Compound, Method, Depth of the first electron [eV], Relaxation energy of the first electron [eV], Binding energy [eV]
F on a 3-fold site next to Ti and La in polar HfO2 at a relative chemical potential Δμ(O) of −2 eV, "r2SCAN (Freysoldt)", 1.89, 0.853, 0.655